Computed values

- CoNiSi4 in R-3m, Ga substituting for Si (4-fold site), 1 in 16: DFT (PBEsol) cell parameter a 3.783 Å, unit-cell parameter c 18.55 Å, mean distance between the dopant and its 4 nearest neighbours 2.368 Å, relative variation of the volume per atom 0.896 %
- ZrTiN2O in Cc, neutral N vacancy (site 1 of 2), 30-atom cell, from the pure elements: r2SCAN meta-GGA (remark: doubtful: it includes the strain energy of another functional's geometry) formation energy E_f 3.7 eV
- half-Heusler CoSbTi, neutral cobalt vacancy, 24-atom simulation cell, with respect to the elemental phases: PET-OMat-S (machine-learned potential) formation energy E_f 2.0 eV
- monoclinic O7Sc2SiTi in Cm, (010)-oriented surface, 8.7-Å-thick slab: rigid-ion Morse (force field) surface energy per unit area 1.5 J/m²
- monoclinic ordered CoGe0.5Si0.5 in P21, (100)-oriented surface, 4.5-Å-thick slab: DFT (PBE) vacuum work function 4.5 eV
- trigonal HfS5SeSn2 in P3m1, neutral hafnium-on-tin antisite (next to 6 S), 36-atom simulation cell, with respect to the elemental phases: r²SCAN+rVV10 formation energy E_f -3.3 eV
- tetragonal Cs2O8SeTe in I-4m2: DFT (PBEsol) formation energy -0.8 eV/atom
- MnBi in P63/mmc, (10-10) surface, 14.9 Å film: DFT-LDA calculated band-gap energy 0.0 eV; vs observed: bulk MnBi (low-temperature phase, NiAs type, P63/mmc): band gap = 0 eV (metallic, no gap)
- orthorhombic GeSiTiV in Pmm2, silicon-site indium, 25% In substitution: r2SCAN meta-GGA cell parameter a 2.902 Å, lattice parameter b 8.304 Å, unit-cell parameter c 5.018 Å, mean distance between the dopant and its 12 nearest neighbours 2.827 Å, relative variation of the volume per atom 4.175 %
- L12 Ag3Au, (111)-oriented surface, 7.0-Å-thick slab: DFT (PBEsol) (remark: doubtful) average DOS within approximately ±0.2 eV of the Fermi level 0.473 states/eV per atom
- rhombohedral IrO3Ti in R3c: MACE-MPA-0 (machine-learned potential) second-order elastic constant C44 61.66 GPa, maximum zone-centre phonon frequency ω_max of the modelled cell 535.2 1/cm
- trigonal In2O3 in P3121, (0001)-oriented surface, 7.4-Å-thick slab: DFT (PBEsol) surface energy per unit area 1.3 J/m²
- SnGe in Fmmm, (100) surface, 11.0 Å film: MS2 vacuum work function 4.3 eV
- trigonal MoSSe in P-3m1, free-standing 2D crystal, 4-layer slab: PW91 VBM depth below vacuum 5.3 eV
- trigonal HfS3TeZr in P3m1, sulfur-site arsenic (site 3 of 3), 16.7% As substitution: RPBE average DOS within approximately ±0.4 eV of the Fermi level 0.323 states/eV per atom
- wurtzite GaP in P63mc, (11-20) surface, 5.7 Å film: PBE+D3(BJ) E_vac − E_CBM 4.6 eV; vs observed: GaP (zincblende, F-43m): electron affinity = 3.8 eV (298 K)
- orthorhombic ordered W0.75Mo0.25 in Cmmm, (010)-oriented surface, 6.7-Å-thick slab: r2SCAN meta-GGA (remark: doubtful: it includes the strain energy of another functional's geometry) surface energy per unit area 3.4 J/m²
- Ta3WSi2 in C2, As substituting for Si (next to 2 Si and 8 Ta), 25% As: DFT (PBE) (remark: doubtful: the average over energy may be far from the value at the Fermi level itself, and can even change the other way) average DOS within approximately ±0.4 eV of the Fermi level 0.646 states/eV per atom
- TiSnS2Se2 in Pm, sheet, 2 layers: PBE+D3(BJ) average DOS within approximately ±0.2 eV of the Fermi level 0.195 states/eV per atom
- chalcopyrite AgInSe2, indium-site lead, site fraction 1/8: HSE06 hybrid DFT net spin magnetisation per cell 1 μ_B, maximum site-projected spin moment 0.042 μ_B
- ZrTiSi4 in Amm2, (010) surface, 3.6 Å film: DFT (PBEsol) average DOS within approximately ±0.2 eV of the Fermi level 1.064 states/eV per atom
- monoclinic Lu2NbO8Ta in P2, neutral lutetium vacancy (site 1 of 2), 24-site supercell: r2SCAN meta-GGA mean radial displacement of the defect's first coordination shell (positive outward) 0.158 Å, maximum host-atom displacement Δr_max 0.301 Å
- tetragonal Bi2O2Se in I4/mmm, bismuth-site germanium, site fraction 1/10: DFT (PBE) cell parameter a 3.899 Å, unit-cell parameter c 12.39 Å, mean distance between the dopant and its 4 nearest neighbours 2.014 Å, relative variation of the volume per atom -1.575 %
- rhombohedral CHf2N in R-3m, (11-20)-oriented surface, 6.4-Å-thick slab: DFT (PBEsol) average DOS within approximately ±0.2 eV of the Fermi level 0.482 states/eV per atom